Simulation summary

Task: estimate the scalar-relativistic r²SCAN result for a pair of neutral Ta and Re atoms in vacuum (lowest electronic state found, relative to the separate atoms) (remark: not checked against measurements; lacks spin-orbit coupling, which matters here).
Answer: interaction energy (1.8 Å apart) -2.504 eV and interaction energy (2 Å apart) -4.226 eV

Q: What does scalar-relativistic r²SCAN give for a pair of neutral Na and Pb atoms in vacuum (lowest electronic state found, relative to the separate atoms) (remark: not checked against measurements)?
A: The interaction energy (0.6 Å apart) is 769.9 eV, the interaction energy (0.7 Å apart) is 459.1 eV and the interaction energy (0.8 Å apart) is 288.6 eV.

Task: estimate the scalar-relativistic CCSD(T) result for a pair of neutral Y and La atoms in vacuum (lowest electronic state found, relative to the separate atoms) (remark: not checked against measurements).
Answer: interaction energy (0.9 Å apart) 406.9 eV, interaction energy (1 Å apart) 272.5 eV, interaction energy (1.1 Å apart) 185.4 eV, interaction energy (1.2 Å apart) 126.1 eV, interaction energy (1.3 Å apart) 86.68 eV and interaction energy (1.4 Å apart) 58.96 eV

Task: estimate the scalar-relativistic LDA result for a pair of neutral Mg and Ca atoms in vacuum (lowest electronic state found, relative to the separate atoms) (remark: not checked against measurements).
Answer: interaction energy (0.9 Å apart) 101.2 eV, interaction energy (1 Å apart) 71.76 eV, interaction energy (1.1 Å apart) 50.27 eV, interaction energy (1.2 Å apart) 34.53 eV, interaction energy (1.3 Å apart) 23.88 eV and interaction energy (1.4 Å apart) 16.87 eV

Q: What does scalar-relativistic MP2 give for an isolated pair of neutral Ge and Au atoms (lowest electronic state found, relative to the separate atoms) (remark: not checked against measurements)?
A: The interaction energy (1.5 Å apart) is 16.84 eV, the interaction energy (1.6 Å apart) is 9.037 eV, the interaction energy (1.8 Å apart) is 1.000 eV, the interaction energy (2 Å apart) is -1.997 eV and the interaction energy (2.2 Å apart) is -2.861 eV.

Task: estimate the scalar-relativistic r²SCAN result for a pair of neutral Mg and Mn atoms in vacuum (lowest electronic state found, relative to the separate atoms) (remark: not checked against measurements).
Answer: interaction energy (0.45 Å apart) 842.7 eV, interaction energy (0.5 Å apart) 617.1 eV, interaction energy (0.6 Å apart) 358.0 eV, interaction energy (0.7 Å apart) 225.6 eV, interaction energy (0.8 Å apart) 147.4 eV and interaction energy (0.9 Å apart) 95.60 eV

Task: estimate the scalar-relativistic PBE0 result for a pair of neutral Ni and Y atoms in vacuum (lowest electronic state found, relative to the separate atoms) (remark: not checked against measurements).
Answer: interaction energy (2 Å apart) -1.824 eV

Q: What does scalar-relativistic r²SCAN give for a pair of neutral Y and Bi atoms in vacuum (lowest electronic state found, relative to the separate atoms) (remark: not checked against measurements)?
A: The interaction energy (0.8 Å apart) is 748.6 eV, the interaction energy (0.9 Å apart) is 464.8 eV and the interaction energy (1 Å apart) is 298.4 eV.

Task: estimate the scalar-relativistic CCSD(T) result for a pair of neutral He and Br atoms in vacuum (lowest electronic state found, relative to the separate atoms) (remark: not checked against measurements).
Answer: interaction energy (0.7 Å apart) 62.23 eV, interaction energy (0.8 Å apart) 38.58 eV, interaction energy (0.9 Å apart) 25.20 eV, interaction energy (1 Å apart) 17.33 eV, interaction energy (1.1 Å apart) 12.10 eV and interaction energy (1.2 Å apart) 8.560 eV

Task: estimate the scalar-relativistic MP2 result for a pair of neutral Rh and Ba atoms in vacuum (lowest electronic state found, relative to the separate atoms) (remark: not checked against measurements).
Answer: interaction energy (1.3 Å apart) 61.62 eV, interaction energy (1.4 Å apart) 36.44 eV and interaction energy (1.5 Å apart) 20.42 eV

Q: What does scalar-relativistic r²SCAN give for an isolated pair of neutral Be and Ru atoms (lowest electronic state found, relative to the separate atoms) (remark: not checked against measurements)?
A: The interaction energy (0.4 Å apart) is 724.9 eV, the interaction energy (0.45 Å apart) is 520.6 eV, the interaction energy (0.5 Å apart) is 382.9 eV, the interaction energy (0.6 Å apart) is 219.2 eV, the interaction energy (0.7 Å apart) is 130.4 eV and the interaction energy (0.8 Å apart) is 77.87 eV.

Q: What does scalar-relativistic MP2 give for an isolated pair of neutral P and K atoms (lowest electronic state found, relative to the separate atoms) (remark: not checked against measurements)?
A: The interaction energy (0.6 Å apart) is 418.7 eV, the interaction energy (0.7 Å apart) is 276.0 eV, the interaction energy (0.8 Å apart) is 189.5 eV, the interaction energy (0.9 Å apart) is 127.9 eV, the interaction energy (1 Å apart) is 83.16 eV and the interaction energy (1.1 Å apart) is 53.69 eV.

Task: estimate the scalar-relativistic ωB97M-V result for a pair of neutral Be and S atoms in vacuum (lowest electronic state found, relative to the separate atoms) (remark: not checked against measurements).
Answer: interaction energy (0.07 Å apart) 8352.0 eV, interaction energy (0.1 Å apart) 4972.3 eV, interaction energy (0.125 Å apart) 3501.4 eV, interaction energy (0.15 Å apart) 2594.5 eV, interaction energy (0.2 Å apart) 1585.1 eV and interaction energy (0.25 Å apart) 1055.9 eV

Q: What does scalar-relativistic CCSD(T) give for a pair of neutral Al and Zn atoms in vacuum (lowest electronic state found, relative to the separate atoms) (remark: not checked against measurements)?
A: The interaction energy (1.1 Å apart) is 39.15 eV, the interaction energy (1.2 Å apart) is 26.52 eV, the interaction energy (1.3 Å apart) is 18.42 eV, the interaction energy (1.4 Å apart) is 13.01 eV, the interaction energy (1.5 Å apart) is 9.254 eV and the interaction energy (1.6 Å apart) is 6.401 eV.

Task: estimate the scalar-relativistic r²SCAN result for an isolated pair of neutral Be and K atoms (lowest electronic state found, relative to the separate atoms) (remark: not checked against measurements).
Answer: interaction energy (0.7 Å apart) 102.2 eV, interaction energy (0.8 Å apart) 68.81 eV, interaction energy (0.9 Å apart) 45.72 eV, interaction energy (1 Å apart) 30.45 eV, interaction energy (1.1 Å apart) 20.59 eV and interaction energy (1.2 Å apart) 14.19 eV

Q: What does scalar-relativistic PBE0 give for a pair of neutral Ca and Ti atoms in vacuum (lowest electronic state found, relative to the separate atoms) (remark: not checked against measurements)?
A: The interaction energy (1.8 Å apart) is 3.017 eV, the interaction energy (2 Å apart) is 1.363 eV, the interaction energy (2.2 Å apart) is 0.554 eV and the interaction energy (2.4 Å apart) is 0.147 eV.